Crystal  System  Functional  Remark  Polar displacement in the film's middle as a share of the bulk's (along the bulk's direction) [%]  Polar displacement of the cations relative to the anions in the film's middle (in-plane magnitude) [Å]  Polar displacement of the cations relative to the anions in the film's middle (toward the positive face) [Å]
unsupported 3-cation-layer (100) slab cleaved from ferroelectric o-Hf$_{0.5}$Zr$_{0.5}$O$_{2}$ (Pca21)  P$_{s}$ along c, interleaved Hf and Zr atomic layers, nothing adsorbed  r2SCAN+rVV10  not checked against measurements; it may have no barrier to the lower form; only metastable  54  0.156  0.025